r2SCAN-D4//ωB97X-D3(BJ) run on gas-phase dissociative ionization e⁻ + IrCp(CO) → IrCp + CO⁺ + 2 e⁻ (remark: not checked against measurements; a ground state's spin is unsure) finished: reaction threshold energy from thermochemistry at 0 K = 17.15 eV
B2GP-PLYP-D3(BJ)//ωB97X-D3(BJ) run on the gas-phase dissociative electron attachment e⁻ + CuCl(PH3) → Cu(PH3)⁻ (as loosely held pieces) + Cl (remark: not checked against measurements) finished: reaction threshold energy from thermochemistry at 0 K = 4.29 eV
CCSD(T)//ωB97X-D3(BJ) run on gas-phase ion-pair formation e⁻ + Mo(O)Me → MoMe⁺ + O⁻ + e⁻ (remark: not checked against measurements; some of this molecule's thresholds have a large triples correction) finished: reaction threshold energy from thermochemistry at 0 K = 12.13 eV
r2SCAN-D4//ωB97X-D3(BJ) run on gas-phase dissociative electron attachment e⁻ + acnac → CH3C(O)CHC(CH3)NCH2 + H⁻, parent molecule: the neutral radical of the 4-methylamino-3-penten-2-onato ligand (remark: not checked against measurements) finished: reaction threshold energy from thermochemistry at 0 K = 1.41 eV
r2SCAN-D4//ωB97X-D3(BJ) run on gas-phase dissociative ionization e⁻ + SeCl(OMe) → SeCl⁺ + OCH3 + 2 e⁻ (remark: not checked against measurements) finished: reaction threshold energy from thermochemistry at 0 K = 11.41 eV
B2GP-PLYP-D3(BJ)//ωB97X-D3(BJ) run on the gas-phase dissociative ionization e⁻ + SiH2F → SiHF + H⁺ + 2 e⁻ (remark: not checked against measurements) finished: reaction threshold energy from thermochemistry at 0 K = 16.06 eV
ωB97M-V//ωB97X-D3(BJ) run on the gas-phase dissociative electron attachment e⁻ + WOF → WO⁻ + F (remark: not checked against measurements) finished: reaction threshold energy from thermochemistry at 0 K = 4.79 eV
CCSD(T)//ωB97X-D3(BJ) run on gas-phase dissociative ionization e⁻ + SnH3(OMe) → SnH3⁺ + OCH3 + 2 e⁻ (remark: not checked against measurements) finished: reaction threshold energy from thermochemistry at 0 K = 10.98 eV
B2GP-PLYP-D3(BJ)//ωB97X-D3(BJ) run on gas-phase dissociative electron attachment e⁻ + Ta(OMe)4 → Ta(OMe)3 + OCH3⁻ (remark: not checked against measurements) finished: reaction threshold energy from thermochemistry at 0 K = 2.33 eV
r2SCAN-D4//ωB97X-D3(BJ) run on gas-phase dissociative ionization e⁻ + BH3(SMe2) → BH3⁺ + Me2S + 2 e⁻ (remark: not checked against measurements) finished: reaction threshold energy from thermochemistry at 0 K = 12.93 eV
PBE0-D3(BJ)//ωB97X-D3(BJ) run on dissociative electron attachment to gas-phase ScCl3(CO) yielding ScCl2(CO)⁻ + Cl (remark: not checked against measurements; a ground state's spin is unsure) finished: reaction threshold energy from thermochemistry at 0 K = 3.13 eV
ωB97M-V//ωB97X-D3(BJ) run on gas-phase dissociative ionization e⁻ + Mo(CO)4(PMe3) → Mo(CO)3(PMe3) + CO⁺ + 2 e⁻ (remark: not checked against measurements) finished: reaction threshold energy from thermochemistry at 0 K = 15.77 eV